DFT results

HSE06-D3(BJ) on r²SCAN+rVV10 geometries predicts that one Ne atom on free-standing monolayer h-BN with a divacancy (in its well within the opening) has a theoretical Γ–Γ electronic gap with 70 membrane atoms per supercell of 3.53 eV.
r²SCAN+rVV10 gives a single NO molecule on free-standing 1L h-BN with a triangular N-centred four-atom vacancy whose 6 edge atoms are replaced by O (in its physisorption well on the way in) a theoretical Γ–Γ electronic gap with 68 membrane atoms per supercell of 1.07 eV.
HSE06-D3(BJ) on r²SCAN+rVV10 geometries gives one S atom on free-standing pristine monolayer h-BN (where it lands) a theoretical Γ–Γ electronic gap with 72 membrane atoms per supercell of 4.44 eV.
HSE06-D3(BJ) on r²SCAN+rVV10 geometries predicts that one H2 molecule on free-standing monolayer 1H-WSe2 with one Se vacancy in the upper face (in its physisorption well on the upper side) (remark: the molecule can also react with the sheet) has a theoretical Γ–Γ electronic gap with 80 membrane atoms per supercell of 1.74 eV.
r²SCAN+rVV10 predicts that Si/h-BN (one atom on a free-standing monolayer with a single N vacancy) (penetration transition state, optimized defect has two distinct faces, one denoted upper) has a theoretical Γ–Γ electronic gap with 71 membrane atoms per supercell of 1.32 eV.
HSE06-D3(BJ) on r²SCAN+rVV10 geometries gives one He atom on free-standing monolayer h-BN with a four-atom hole (one N and its three neighbours) whose 6 rim atoms each carry one H (at its physisorption site) a theoretical Γ–Γ electronic gap with 74 membrane atoms per supercell of 5.57 eV.
HSE06-D3(BJ) on r²SCAN+rVV10 geometries predicts that one N2 molecule on free-standing pristine monolayer 1H-MoS2 (at its physisorption site) has a theoretical Γ–Γ electronic gap with 81 membrane atoms per supercell of 2.17 eV.
HSE06-D3(BJ) on r²SCAN+rVV10 geometries predicts that one He atom on free-standing pristine hexagonal bilayer SiO2 (in its well within the opening) has a theoretical Γ–Γ electronic gap with 84 membrane atoms per supercell of 7.40 eV.
r²SCAN+rVV10 gives one He atom on free-standing monolayer 1H-WS2 with two S vacancies, one in each face and as close as they can be (in its physisorption well) a theoretical Γ–Γ electronic gap with 79 membrane atoms per supercell of 1.37 eV.
HSE06-D3(BJ) on r²SCAN+rVV10 geometries gives one Ne atom on free-standing monolayer 1H-WSe2 with two Se vacancies, one in each face and as close as they can be (in its physisorption well) a theoretical Γ–Γ electronic gap with 79 membrane atoms per supercell of 1.68 eV.
r²SCAN+rVV10 predicts that free-standing pristine monolayer 1T-HfS2 (in a periodic sheet of 48 atoms) has a theoretical gap between the filled and empty levels at Γ of 1.63 eV.
HSE06-D3(BJ) on r²SCAN+rVV10 geometries predicts that a pristine free-standing h-BN monolayer with one Ar atom on its surface (transition-state structure for through-plane transport) (remark: bonds of the sheet break open) has a theoretical Γ–Γ electronic gap with 72 membrane atoms per supercell of 3.68 eV.
HSE06-D3(BJ) on r²SCAN+rVV10 geometries gives a single O atom on a pristine freestanding 1H-MoS₂ monolayer (transition-state structure for through-plane transport) (remark: bonds of the sheet break open) a theoretical Γ–Γ electronic gap with 81 membrane atoms per supercell of 1.28 eV.
HSE06-D3(BJ) on r²SCAN+rVV10 geometries predicts that one He atom on free-standing monolayer 1H-MoS2 with one Mo vacancy (in its well within the opening) has a theoretical Γ–Γ electronic gap with 80 membrane atoms per supercell of 0.97 eV.
HSE06-D3(BJ) on r²SCAN+rVV10 geometries gives one H2 molecule on free-standing monolayer 1H-WS2 with one S vacancy in the upper face (in its physisorption well on the upper side) (remark: the molecule can also react with the sheet) a theoretical Γ–Γ electronic gap with 80 membrane atoms per supercell of 1.93 eV.
HSE06-D3(BJ) on r²SCAN+rVV10 geometries gives one Br atom on free-standing monolayer h-BN with a single N vacancy (the relaxed defect's two sides differ, and one is called the upper, where it lands from below) a theoretical Γ–Γ electronic gap with 71 membrane atoms per supercell of 5.04 eV.
HSE06-D3(BJ) on r²SCAN+rVV10 geometries gives one Ne atom on free-standing monolayer 1H-MoS2 with one Mo vacancy (at the transition state for passing through) a theoretical Γ–Γ electronic gap with 80 membrane atoms per supercell of 0.85 eV.
r²SCAN+rVV10 predicts that a single Ne atom on a pristine freestanding 1H-MoSe₂ monolayer (in its well within the opening) has a theoretical Γ–Γ electronic gap with 81 membrane atoms per supercell of 0.93 eV.
HSE06-D3(BJ) on r²SCAN+rVV10 geometries predicts that one Xe atom on free-standing monolayer h-BN with a four-atom hole (one N and its three neighbours) whose 6 rim atoms are replaced by O (at its physisorption site) has a theoretical Γ–Γ electronic gap with 68 membrane atoms per supercell of 5.83 eV.
HSE06-D3(BJ) on r²SCAN+rVV10 geometries gives P/h-BN (one atom on a free-standing monolayer with a single N vacancy) (the relaxed defect's two sides differ, and one is called the upper, where it lands from below) a theoretical Γ–Γ electronic gap with 71 membrane atoms per supercell of 5.34 eV.
HSE06-D3(BJ) on r²SCAN+rVV10 geometries gives one CO₂ molecule on a suspended pristine bilayer of hexagonal SiO₂ (in its well within the opening) a theoretical Γ–Γ electronic gap with 84 membrane atoms per supercell of 7.39 eV.
HSE06-D3(BJ) on r²SCAN+rVV10 geometries predicts that N/h-BN (one atom on a free-standing monolayer with a single B vacancy) (transition-state structure for through-plane transport) (remark: changing places with one of the sheet's atoms may be far easier) has a theoretical Γ–Γ electronic gap with 71 membrane atoms per supercell of 3.10 eV.
HSE06-D3(BJ) on r²SCAN+rVV10 geometries gives a single Ar atom on a pristine freestanding hexagonal SiO₂ bilayer (in its well within the opening) a theoretical Γ–Γ electronic gap with 84 membrane atoms per supercell of 7.41 eV.